## oxygen on a monolayer of Rh on Rh on Ru(0001)
r2SCAN (free layers: 2, k points: 12, layers: 4) results
O adsorption energy at 1/4 ML: -2.29 eV
O adsorption energy from 1/4 to 1/2 ML: -1.53 eV

## Se_Si at the a-Ti0.50Si0.50/Si contact (sample 14, plane 2, site 2, neighbours: 2 Ti, 3 Si)
HSE06 + SOC results
segregation energy from the bulk: -2.03 eV
shift of the electron barrier: 0.248 eV